Calculated properties

Ni12AlAs3 (space group P4/mmm, No. 123) / r²SCAN / absorption of a small sphere in water (400 to 700 nm) 18 μm²/μm³ / absorption of a small sphere in water (700 to 1350 nm) 2.3 μm²/μm³
La4Rh3Ga16 (space group P4/mmm, No. 123) / r²SCAN / absorption of a small sphere in water (400 to 700 nm) 13 μm²/μm³ / absorption of a small sphere in water (700 to 1350 nm) 3.1 μm²/μm³
Pt2TiAl (space group I4/mmm, No. 139) / r²SCAN / absorption of a small sphere in water (400 to 700 nm) 12 μm²/μm³ / absorption of a small sphere in water (700 to 1350 nm) 5.6 μm²/μm³
Sc2TaRu3 (space group Cmmm, No. 65) / r²SCAN / absorption of a small sphere in water (400 to 700 nm) 9.8 μm²/μm³ / absorption of a small sphere in water (700 to 1350 nm) 5.6 μm²/μm³
Ba2GaBi4 (space group I4/mmm, No. 139) / r2SCAN+rVV10 / absorption of a small sphere in water (400 to 700 nm) 22 μm²/μm³ / absorption of a small sphere in water (700 to 1350 nm) 3.3 μm²/μm³
LaMg11Pt (space group C2/m) / r²SCAN / absorption of a small sphere in water (400 to 700 nm) 16 μm²/μm³ / absorption of a small sphere in water (700 to 1350 nm) 3.4 μm²/μm³
Ti3SbS8 (space group R-3m, No. 166) / r2SCAN+rVV10 / absorption of a small sphere in water (400 to 700 nm) 15 μm²/μm³ / absorption of a small sphere in water (700 to 1350 nm) 4.0 μm²/μm³
ordered SnTe0.2S0.8 (space group C2/m, No. 12) / r2SCAN+rVV10 / absorption of a small sphere in water (400 to 700 nm) 8.8 μm²/μm³ / absorption of a small sphere in water (700 to 1350 nm) 2.1 μm²/μm³
Ca2NiO3Br (space group P4/nmm, No. 129) / r2SCAN+U+rVV10 / absorption of a small sphere in water (400 to 700 nm) 6.9 μm²/μm³ / absorption of a small sphere in water (700 to 1350 nm) 12 μm²/μm³
Zr4O (space group R-3, No. 148) / r²SCAN / absorption of a small sphere in water (400 to 700 nm) 13 μm²/μm³ / absorption of a small sphere in water (700 to 1350 nm) 4.1 μm²/μm³
Y2Rh6Si (space group Fm-3m) / r²SCAN / absorption of a small sphere in water (400 to 700 nm) 14 μm²/μm³ / absorption of a small sphere in water (700 to 1350 nm) 6.0 μm²/μm³
Ag6Au5Bi (space group Cmmm) / r²SCAN / absorption of a small sphere in water (400 to 700 nm) 24 μm²/μm³ / absorption of a small sphere in water (700 to 1350 nm) 2.1 μm²/μm³
YPt6Ge (space group P4/mmm, No. 123) / r²SCAN / absorption of a small sphere in water (400 to 700 nm) 10 μm²/μm³ / absorption of a small sphere in water (700 to 1350 nm) 3.3 μm²/μm³
SrLa4Se5 (space group C2/m) / r2SCAN+rVV10 / absorption of a small sphere in water (400 to 700 nm) 23 μm²/μm³ / absorption of a small sphere in water (700 to 1350 nm) 27 μm²/μm³
La6PTe3S2 (space group C2/m, No. 12) / r2SCAN+rVV10 / absorption of a small sphere in water (400 to 700 nm) 14 μm²/μm³ / absorption of a small sphere in water (700 to 1350 nm) 20 μm²/μm³
Hf4Zr5 (space group I4/mmm, No. 139) / r²SCAN / absorption of a small sphere in water (400 to 700 nm) 17 μm²/μm³ / absorption of a small sphere in water (700 to 1350 nm) 5.1 μm²/μm³